DFT results

With r²SCAN+rVV10, we obtain for clinoenstatite (MgSiO3) (P21/c) a calculated energy band gap of 5.6 eV. In experiments on MgSiO3 (enstatite, Pbca), the band gap is 8.8 eV (300 K, normal-incidence specular reflectance).
Calculations on InGaAlN₃ (P3m1) (+0.75% biaxial strain in the (0001) plane) with DFT (PBE) yield a hole conductivity effective mass (directional harmonic mean) of 0.506 m_e.
With GFN1-xTB (tight binding), we obtain for Si₅C₃Ge₂ (Imm2) (+2% uniaxial strain along [001]) (remark: doubtful: it relaxed to a cell whose proportions differ from the given one's by over 8%) a density of states within about 0.2 eV of the Fermi energy of 0.063 states/eV per atom, a strain-induced change in total energy of 2.509 meV/atom and a longitudinal stress in uniaxial tension (+) or compression (−) of 2.656 GPa.
Calculations on a two-dimensional structure of ordered GaTe₀.₅Se₀.₂₅S₀.₂₅ (+2% uniaxial strain along a shortest lattice vector, other dimensions held) with PET-OMat-S (machine-learned potential) yield a strain-induced change in total energy of 2.591 meV/atom and a uniaxial stress (tension positive) of 1.211 N/m.